cluster of 6 Re atoms on a MoSe₂ monolayer, lowest-energy 2D structure, lying flat by r²SCAN+rVV10 → shortest Re-Re distance within the cluster 2.26 Å, shortest distance to a surface Se atom 2.42 Å, net Bader charge on the cluster 0.94 e, net Hirshfeld spin moment on the cluster 2.7 μB, adhesion energy against the free cluster frozen in this shape (positive if bound) 4.86 eV